DFT results

We ran DFT (r2SCAN) on intermetallic ZrTiPd (No. 123) and found that its volume is 18.0 Å^3/atom. When the (11-20) surface of zirconium titanium platinum silicide ZrTi<sub>2</sub>Pt<sub>3</sub>Si<sub>3</sub> (No. 156) (4.2 Å slab) is calculated with TM, the E<sub>vac</sub> − E<sub>F</sub> is 3.83 eV. When CsHIF7 (P-1) is calculated with HSEsol+SOC, the computed band-gap energy is 6.04 eV. We ran hybrid DFT (HSE06) on the (101) surface of SrRuPF (P4/nmm) (14.5 Å film) and found that its average DOS within approximately ±0.2 eV of the Fermi level is 0.147 states/eV per atom. When CuScCaSrO<sub>6</sub> (No. 216) is calculated with WC (remark: doubtful: it includes the strain energy of another functional's geometry), the mixing enthalpy with respect to Fm-3m Sr<sub>2</sub>ScCuO<sub>6</sub> and Fm-3m Ca<sub>2</sub>ScCuO<sub>6</sub> is 2.840 meV atom⁻¹. We ran TM on the radium lanthanum osmium oxide Ra<sub>2</sub>LaOsO<sub>6</sub> (No. 225) (remark: not the ground state) and found that its highest spin magnetic moment among all atomic sites is 2.041 Bohr magnetons. When the (100) surface of Na<sub>2</sub>RbSbO<sub>4</sub> (No. 121) (11.9 Å slab) is calculated with hybrid DFT (HSE06), the conduction band minimum below the vacuum level is 3.16 eV. We ran PET-OMAD-S+D3(BJ) (machine-learned potential) on intermetallic Rh<sub>8</sub>Al<sub>5</sub>Ga<sub>3</sub> (No. 1) and found that its volume is 13.2 Å^3/atom.